Simulation summary

## gaseous Co(CO)(NO)(PMe3), name: carbonyl(nitrosyl)(trimethylphosphine)cobalt
ωB97M-V//ωB97X-D3(BJ) results
remark: spin-contaminated
change in the cation's energy on relaxing from the neutral's geometry: -0.43 eV
change in the anion's energy on relaxing from the neutral's geometry: -0.35 eV

## hydroxylated α-Al2O3(0001), with 15.3 bridging OH per nm², C atom (bonded to 2 H, C and Al; one of 3 alike) of intact adsorbed Al(iBu)3, coverage 0.73 per nm²
HSE06 ΔSCF on r2SCAN+rVV10 geometries results
remark: its lab check passed, but had no case like this
core-level C 1s binding energy (from the vacuum level of the adsorbate-free surface, calibrated to one measured line): 287.32 eV